Simulation summary

HSE12 predicts that ScLaSe₃ in P2₁/m, #11 has a computed band gap E_g of 1.8 eV.
r2SCAN+D3(BJ)-ATM+SOC gives LaAu₄Cd₃ in P4/mmm, #123 a computed band gap E_g of 0.0 eV.
PBE0 predicts that TlYbSe₂ in P6₃/mmc, #194 (remark: 4f levels left out) has a computed band gap E_g of 2.1 eV.
DFT (r2SCAN) predicts that HfZr₄MoSi₄ in P4/m, #83 (lattice parameters set to HfTi₄MoSi₄ values) has a computed band gap E_g of 0.0 eV.
HSEsol gives Sn₃S₄Te₂ in P3m1, #156 (lattice parameters set to Mo₃S₄Te₂ values) a computed band gap E_g of 0.0 eV.
HSEsol gives Bi-IV in Cmce, #64 (uniaxial strain ε = -1% along [010]) a computed band gap E_g of 0.0 eV. In the lab, Bi (phase not stated) shows a band gap of 0.8 eV (monolayer, planar honeycomb bonded to SiC(0001), topologically nontrivial gap).
MN15 predicts that Mg₂HgZn₂Te₅ in I4̄m2, #119 has a computed band gap E_g of 2.7 eV.
DD-RSH-CAM gives GaAlPAs in Pmm2, #25 a computed band gap E_g of 1.9 eV.
DFT (r2SCAN) predicts that TaNb₃As₄ in P2₁/m, #11 (at 3 gigapascals) has a computed band gap E_g of 0.0 eV.
WC gives Ti₂Ag in I4/mmm, #139 (uniaxial strain ε = +0.75% along [100]) a computed band gap E_g of 0.0 eV.
r2SCANh gives Zn₄MnSe₄Te in I4̄, #82 (lattice parameters set to Cd₄MnSe₄Te values) a computed band gap E_g of 1.5 eV.
hybrid DFT (HSE06) predicts that YRuZn₄ in F4̄3m, #216 has a computed band gap E_g of 0.0 eV.
r2SCAN+D3(BJ) gives GaN4 in C2/m a computed band gap E_g of 0.0 eV.
HSE06+D3 predicts that C₇H₃F₂As in P2₁/m, #11 (at 2 gigapascals) has a computed band gap E_g of 2.8 eV.
PBEsol+SOC predicts that TaPtSe₂Te₂ in P3̄m1, #164 has a computed band gap E_g of 0.0 eV.
HSEsol predicts that ScSi2 in Cmcm (+1.5% shear strain between [010] and [100]) has a computed band gap E_g of 0.0 eV.
DD-RSH-CAM gives C₁₄N₂H₆SeS in P1, #1 a computed band gap E_g of 2.6 eV.
PBEsol+D3(BJ) predicts that Ga4Al4Te3SeS4 in P3m1 (-4.5% uniaxial strain along [11-20], other dimensions held) has a computed band gap E_g of 0.3 eV.
hybrid DFT (HSE06) predicts that Cd2Sn2STe3 in Pmmm has a computed band gap E_g of 0.0 eV.
rSCAN gives L10 CoPt a computed band gap E_g of 0.0 eV. In experiments on CoPt (phase not stated), the band gap is 0 eV (metallic, no gap).
SOGGA11 predicts that Ga₇As₃Sb₄ in R3, #146 has a computed band gap E_g of 0.5 eV.
EV93 gives Lu2TiNbO7 in Cmcm a computed band gap E_g of 0.4 eV.
rev-vdW-DF2 predicts that As₂SSe₂ in C2/m, #12 (at 0.5 gigapascals) has a computed band gap E_g of 0.6 eV. Experimentally, As2SSe2 (amorphous) at ambient pressure has an optical gap of 1.62 eV (298 K, photon energy where absorption coefficient is about 8 cm-1, optical transmission).
HISS predicts that C₁₀H₆As₄S₄ in Fmmm, #69 has a computed band gap E_g of 0.7 eV.
BEEF-vdW gives Hf₆MoCu in Pmmm, #47 a computed band gap E_g of 0.0 eV.
DFT (PBEsol) predicts that Ag₉Cu in C2/m, #12 has a computed band gap E_g of 0.0 eV.
DFT (PBEsol) predicts that Hf3ZrO8 in P-4m2 has a computed band gap E_g of 4.3 eV.
HSEsol+SOC predicts that V₂ReS₆ in Cm, #8 (uniaxial strain ε = +1.5% along [010]) has a computed band gap E_g of 0.0 eV.
DD-r2SCANH gives C₄HN₅ in P2₁/c, #14 (ε_biax = +0.8% in the (010) plane) a computed band gap E_g of 6.9 eV.
r2SCAN+rVV10 gives TiNbRu₂Co₂ in Imm2, #44 a computed band gap E_g of 0.0 eV.
MS2 gives 1:2 ordered perovskite Ba₃MgTa₂O₉ (at 6 gigapascals) a computed band gap E_g of 3.6 eV.
r2SCAN+rVV10 gives SnPb₇Se₄Te₄ in Pm, #6 (ε_biax = -2.4% in the (010) plane) a computed band gap E_g of 0.2 eV.